Computed values

Crystal  Symmetry  Case  Functional  Remark  Result
an O vacancy near the interface of amorphous SiO2 on amorphous InGaZnO4 (model 2)  -  3.2 Å into the amorphous InGaZnO4 from interface 1, at a site bonded to 2 Ga + 1 Zn  HSE06 hybrid DFT  one site in one model  total spin magnetization in charge state +2 0.00 μ_B; shortest Ga-Zn internuclear distance across the vacancy with the defect in charge state +2 3.96 Å
amorphous 1:1:4 indium-gallium-zinc oxide  -  In atom (with a share of the trapped electrons; neighbours O at 2.19, 2.28, 2.34 and 2.63 Å; nearest metal In at 3.36 Å; 1.83 Å from the defect) at an O vacancy (charge 0; the missing O was bonded to 2 In and 2 Zn; nearest metals In at 1.8 Å, In at 2.2 Å, Zn at 2.4 Å, Zn at 3.0 Å and Zn at 3.4 Å)  r²SCAN ΔSCF  not checked against measurements; a learned potential made the glass; it may ionize in a larger cell  E<sub>B</sub>(In 3d) − ⟨E<sub>B</sub>(In 3d, defect-free film)⟩ -0.40 eV
polar Pca2₁ phase of HfO<sub>2</sub> with 9.38 cat.% Ca and compensating vacancies on 4.69% of O sites  -  σ = 0, Hf<sub>29</sub>Ca<sub>3</sub>O<sub>61</sub> SQS (one configuration), monodomain, direction 1 = longest axis, direction 3 = +P defined from the fluorite structure  r²SCAN+rVV10  the polar phase is strongly distorted; a more distorted form of the stress-free polar phase is lower  clamped-ion piezoelectric coefficient e33 0.37 C/m2; internal-strain term of e33 -0.53 C/m2; clamped-ion elastic stiffness C33 441 GPa
gas-phase dissociative ionization e⁻ + WO2(OMe) → WO(OMe) + O⁺ + 2 e⁻  -  -  B2GP-PLYP-D3(BJ)//ωB97X-D3(BJ)  not checked against measurements  minimum energy thermochemically required for the reaction at 0 K 21.07 eV
amorphous 1:3:2 indium-gallium-zinc oxide  -  Zn atom (bonded to 4 O; to 5 O without the defect; 2.53 Å from the defect) at an O vacancy (charge +2; the missing O was bonded to 2 In, 1 Ga and 1 Zn; nearest metals Ga at 2.1 Å, In at 2.3 Å, Zn at 2.5 Å, In at 2.7 Å and Ga at 3.6 Å)  HSE06 on r²SCAN geometries  such values missed their lab check; a learned potential made the glass; includes a lasting rearrangement of the glass  ⁶⁷Zn C_Q 30.8 MHz
the gas-phase dissociative ionization e⁻ + SiMe(NH2)2 → SiMe(NH2)⁺ + NH2 + 2 e⁻  -  -  B2GP-PLYP-D3(BJ)//ωB97X-D3(BJ)  not checked against measurements  minimum energy thermochemically required for the reaction at 0 K 10.62 eV
C  Fd-3m  O–vacancy pair (v<sub>C</sub>–O<sub>C</sub>), charge -1, spin 3/2, about Cs symmetry, nucleus: C with 3 C at 1.48 Å, with the most spin  DD-PBE0 on HSE06 geometries  the ground state is unsure  A<sub>iso</sub>(¹³C) 57.1 MHz; b(¹³C) (where A∥ = a + 2b) 25.3 MHz; atomic spin population (Voronoi partitioning) 0.640 electrons
Al,Nb-codoped polar orthorhombic HfO<sub>2</sub> (Pca2₁) with 6.25% Al and 6.25% Nb on the cation sites  -  zero stress, single Hf<sub>28</sub>Al<sub>2</sub>Nb<sub>2</sub>O<sub>64</sub> SQS, homogeneous polarization switching via Pbcm, O ions crossing the cation planes  r²SCAN+rVV10  this method missed its lab check; real films switch at far lower fields  intrinsic coercive field for forward switching, from the steepest slope of the energy path 16.0 MV/cm; intrinsic switching field from the maximum slope of the energy path, backward 16.1 MV/cm
bare InP(110) surface  -  surface P atom (bonded to 3 In, and to Ga of the adsorbate; 0.3 Å below the adsorbate-free surface's top heavy atom) beside reacted GaMe3 (split into C2H6Ga (on P) and CH3 (on In)), adsorbate coverage of 0.68 per nm²  r²SCAN+rVV10  other products may be lower  smallest bond length d(P–In) 2.53 Å; length of the longest phosphorus–indium bond 2.67 Å; P–Ga bond length to the adsorbate 2.31 Å
α-quartz SiO<sub>2</sub>  P3<sub>2</sub>21  Ge-C pair (Ge<sub>Si</sub>–C<sub>Si</sub>), charge 0, C1 symmetry, atom: the defect's C, with 4 O as neighbours  r2SCAN meta-GGA  -  largest eigenvalue of the on-site force-constant matrix (all other atoms held fixed) 42.4 eV/Å²; self-force constant along the middle principal axis with the rest of the lattice frozen 37.9 eV/Å²; on-site force constant along the softest direction (all other atoms fixed) 36.5 eV/Å²
a-Si<sub>2</sub>N<sub>2</sub>O slab carrying 1.7 NH<sub>2</sub>, 3.4 OH and 3.4 NH per nm² of surface  -  etch step (*NH)2(*O)Si(OH) + HF(g) + H2O(g) → (*NH)(*O)SiF(OH) + *NH2 + H2O(g) (HF breaking the Si-N back bond, with H2O as the proton's relay), attack on the 1.73 Å bond of the Si with pre-reaction bonds to O (1.62, 1.66 Å) and N (1.70, 1.73 Å), in a cell of 1.18 nm²  HSE06-D3(BJ)//r²SCAN+rVV10  r2SCAN+rVV10 missed its lab check on barriers; its edge-sharing tetrahedra may be unusually reactive; one patch of a glass that a learned potential made; one site of one small amorphous model; the surface is metastable, as it has a lower form  forward barrier from the adsorbed state 1.16 eV; barrier height relative to the separated reactants -0.17 eV; reverse barrier from the adsorbed products 1.53 eV
amorphous Al<sub>2</sub>O<sub>3</sub> surface with an OH density of 7.2 nm⁻²  -  reaction O-H* + Mo(MeCp)(CO)2(NO) → O-Mo(CO)2(NO)* + MeCpH (Mo(MeCp)(CO)2(NO) = dicarbonyl(methylcyclopentadienyl)(nitrosyl)molybdenum) at a full inhibitor layer of (dimethylamino)trimethylsilane (bound by SiMe3(NMe2) + H* → SiC3H9* + C2H7N; 2.7 per nm²), A = 1.11 nm², P = 10 Pa  transition-state theory on optB88-vdW//r²SCAN+rVV10  not checked against measurements; from a constrained structure, not a true saddle; one patch of a glass that a learned potential made; the slab has a lower form; with estimated vibrations  lg(r<sub>net</sub> / s⁻¹) per site, competing pathways excluded, T = 150 °C -19.9; lg(r<sub>net</sub> / s⁻¹) per site, competing pathways excluded, T = 250 °C -16.6; lg(r<sub>net</sub> / s⁻¹) per site, competing pathways excluded, T = 350 °C -14.2
aqueous conversion of [Hg(C2O4)(H2O)3] (distorted square pyramidal, singlet, ligand bound by 2 carboxyl O) to [Hg(C2HO4)(OH)(H2O)] (T-shaped, singlet, ligand bound by 1 carboxyl O, protonated at carboxyl O)  -  balanced by liquid water; ligand, in any protonation state: oxalate  r²SCAN-D4/SMD//B3LYP-D4 with no outer waters  not checked against measurements  standard Gibbs free energy change at 25 °C -7.5 kJ/mol
beta-Ga2O3  C2/m  C on O's site next to a vacancy of O, charge -2, at a 4-fold site of O and a 3-fold site of O, C1 symmetry  RPBE at r²SCAN's lattice  -  mean separation of the defect's carbon atom from 2 neighbouring gallium atoms 1.896 Å
aqueous cleavage of the Si-Si bond of Si(OH)-Si under the dimer of a nine-atom cage cut from Si(100) and capped with H (a cluster model of silicon) by HF  -  plus 3 explicit H2O, etchant conc. 1 M, proceeding associatively  LC-ωPBE-D3(BJ)/SMD//B3LYP-D4  this method missed its lab check  largest free energy barrier at 25 °C measured from the reactants or any preceding minimum 93.8 kJ/mol; per-bond log10 TST rate (rate in s⁻¹) for 1 M etchant at T = 25 °C -3.6
Mn at the (10-13)[1-210] symmetric tilt grain boundary in hcp Ru  -  substituting for Ru, 2.25 solute atoms per nm²  r2SCAN meta-GGA  -  shortest manganese-ruthenium distance 2.50 Å; Bader charge q<sub>B</sub> of the Mn impurity 0.70 e; additional expansion perpendicular to the boundary plane vs. the clean boundary -0.01 Å; magnetic moment of the Mn impurity 3.21 μ_B
P-4m2 phase of Si<sub>3</sub>Ge with arsenic substituted for 0.694% of its silicon atoms (2.5×10²⁰ dopants per cm³)  -  ordered alloy, periodic array of neutral dopants, site beside 2 Si and 2 Ge, at the undoped r2SCAN lattice, site symmetry mm2, no spin-orbit coupling  r2SCAN meta-GGA  the same calculation in HSE06 missed its lab check; another form is close in energy, and other methods may prefer it  calculated bandgap shift of the undoped host with the same number of added electrons and a uniform compensating background 0.000 eV
gas-phase conversion of Ti(CH<sub>3</sub>)Cl<sub>3</sub> to Ti(SiH<sub>3</sub>)(CH<sub>3</sub>)Cl<sub>2</sub> via silylation by Si<sub>2</sub>H<sub>6</sub> with release of SiH<sub>3</sub>Cl  -  -  transition-state theory with Eckart tunneling on CCSD(T)//ωB97X-D3(BJ)  not checked against measurements; its basis overbinds saddles with such heavy atoms, so the barrier is probably too low  log₁₀ of the rate coefficient in cm³ molecule⁻¹ s⁻¹ at 100 °C in the high-pressure limit -40.4; log₁₀ of the rate coefficient in cm³ molecule⁻¹ s⁻¹ at 200 °C in the high-pressure limit -35.0; log₁₀ of the rate coefficient in cm³ molecule⁻¹ s⁻¹ at 300 °C in the high-pressure limit -31.5; log₁₀ of the rate coefficient in cm³ molecule⁻¹ s⁻¹ at 400 °C in the high-pressure limit -29.0
the gas-phase ion-pair formation e⁻ + CFClBrI → CFClI⁺ + Br⁻ + e⁻  -  -  CCSD(T)//ωB97X-D3(BJ)  not checked against measurements  minimum energy thermochemically required for the reaction at 0 K 7.09 eV
Al-O hydrolysis step in acidic wet etching of Al<sub>2</sub>O<sub>3</sub> (modeled by the Al(OH)F(H<sub>2</sub>O)-OAl(OH)<sub>2</sub>(H<sub>2</sub>O) cluster) with aqueous H<sub>3</sub>O⁺  -  1 M etchant, +3 explicit H2O, hydrolytic cleavage  PBE0-D3(BJ)/SMD//B3LYP-D4  this method missed its lab check; the change with temperature is unreliable; the metal has fewer neighbors than in many solids, so may react far more easily than its film; the metal may hold too few waters; ωB97M-V's barriers on metals are below measured ones; forms with a further bridge, which can be much lower, were left out  per-bond log10 TST rate (rate in s⁻¹) for 1 M etchant at T = 80 °C 4.2; per-bond log10 TST rate (rate in s⁻¹) for 1 M etchant at T = 160 °C 5.4
RhSi  P2<sub>1</sub>3  self-supporting film (orientation (111), thickness 0.81 nm), asymmetric slab of 12 atomic layers, Rh-terminated top surface cut 0.81 Å above the next Si layer, T = 300 K, transport along [10-1]  PBEsol on rescaled r²SCAN geometries  not checked against measurements; very sensitive to the Fermi level  ballistic conductance normalised to width 2.75 G₀/nm; ballistic electrical conductance divided by cross-section area 0.264 ×10¹⁵ S/m²; ballistic conductance per unit area relative to bulk 2.62; bulk-normalized conductivity (CRTA, same τ as bulk) 1.33
AsOCl<sub>2</sub> + Cl⁻ channel of DEA to gaseous AsOCl<sub>3</sub>  -  -  CCSD(T)//ωB97X-D3(BJ)  not checked against measurements  minimum energy thermochemically required for the reaction at 0 K -0.58 eV
wurtzite GaN with Be on 12.5% of the cation sites and Si on 12.5% of the cation sites  -  stress-free, one quasi-random Ga36Be6Si6N48 cell  DFT (PBEsol)  not checked against measurements  cell length a 3.109 Å; unit-cell parameter c 5.067 Å
GeCl4 adsorbed on bare W(110)  -  coverage 0.88 per nm², reacted: split into GeCl (on W) and 3 × Cl (on W), 3 Ge-Cl bonds opened  vdW-DF2  the same calculation in r2SCAN+rVV10 missed its lab check  reactive chemisorption energy, gas-phase reference (negative = exothermic) -5.15 eV